First-principles data

NbRhGe [Pnma], face: (2 1 0); r2SCAN+rVV10; minimum surface energy among terminations of the (210) plane: 2.17 J/m²; (210) work function for the energetically most favorable termination: 4.79 eV